At the r2SCAN meta-GGA level, the (110) Bi$_2$SnCd surface (space group #122) (thickness t = 4.7 Å) shows an ionization energy of 4.8 eV.
At the r2SCAN+rVV10 level, the (100) TaLa$_2$N$_3$O surface (space group #71) (thickness t = 9.9 Å) shows an ionization energy of 3.1 eV.
According to r2SCAN+D3(BJ), a sheet of VCdI4 (space group C2/m) (2 layers) has an ionization energy of 5.4 eV.
At the DFT (PBEsol) level, the (11$\bar{2}$0) NbFrF$_6$ surface (space group #148) (thickness t = 4.1 Å) shows an ionization energy of 9.3 eV.